Calculations on TiSi4C5 in I-4, No. 82 (+2.4% biaxial strain parallel to (001)) with MS0 yield a strain energy per atom of 13.18 meV per atom and an average in-plane stress (tensile positive) of 7.912 GPa. Calculations on Sc3In2GaN6 in P3m1 (+1.12% shear strain between [1-100] and [0001]) with r²SCAN yield a strain energy per atom of 0.304 meV per atom and a shear stress τ of 0.608 GPa. With rVV10, we obtain for HfTeSe in C2/m, No. 12 (+1.5% biaxial strain parallel to (100)) a strain energy per atom of 3.740 meV per atom and an average in-plane stress (tensile positive) of 1.414 GPa. Calculations on titanium nitride bromide (TiNBr) in R-3m, No. 166 (-1% [11-20] uniaxial strain) with r²SCAN+D3(BJ) yield a strain energy per atom of 0.734 meV per atom and an applied uniaxial stress (σ > 0 for tension) of -1.466 GPa. Calculations on half-Heusler RuZrTe (+2.4% [111] uniaxial strain) with DFT-LDA yield a strain energy per atom of 5.974 meV per atom and an applied uniaxial stress (σ > 0 for tension) of 3.979 GPa. With SCAN, we obtain for 4H-germanium (+2.4% biaxial strain parallel to (11-20)) a strain energy per atom of 12.42 meV per atom and an average in-plane stress (tensile positive) of 3.638 GPa. Calculations on zinc-blende aluminium arsenide (+1.5% biaxial strain parallel to (001)) with DFT-LDA yield a strain energy per atom of 3.384 meV per atom and an average in-plane stress (tensile positive) of 1.598 GPa. Calculations on Al4P3Sb in Amm2, No. 38 (-1% [100] uniaxial strain) with GFN1-xTB (tight binding) yield a strain energy per atom of 0.674 meV per atom and an applied uniaxial stress (σ > 0 for tension) of -0.986 GPa. With r²SCAN, we obtain for AlSc2YN4 in R-3m, No. 166 (+0.8% biaxial strain parallel to (10-10)) a strain energy per atom of 1.904 meV per atom and an average in-plane stress (tensile positive) of 3.293 GPa. With EAM (force field), we obtain for TaCo2Al in Fm-3m (-0.75% biaxial strain in the (001) plane) a strain energy per atom of -0.177 meV per atom and an average in-plane stress (tensile positive) of 0.357 GPa. With GGA-PBEsol, we obtain for Zn4MgSSe4 in I-4m2, No. 119 (+2% [001] uniaxial strain) a strain energy per atom of 1.333 meV per atom and an applied uniaxial stress (σ > 0 for tension) of 0.979 GPa. Calculations on Ruddlesden-Popper distrontium titanate in I4/mmm, No. 139 ([110], [001] shear strain component = +2.4%) with rigid-ion Morse (force field) yield a strain energy per atom of 1.210 meV per atom and a shear stress τ of 1.174 GPa.